wurtzite gallium nitride, sulfur–vacancy defect pair (S_N–V_Ga), charge +1, spin 3/2, about C3v symmetry, nucleus: S with 3 Ga at 2.29 Å, part of the defect, 3.04 Å from the atom with the most spin / r2SCAN on HSE06 geometries (remark: the ground state is unsure; the isotropic part lacks core polarization) / isotropic ³³S hyperfine coupling a 28.0 MHz / axial ³³S hyperfine coupling b (A∥ = a + 2b) 2.33 MHz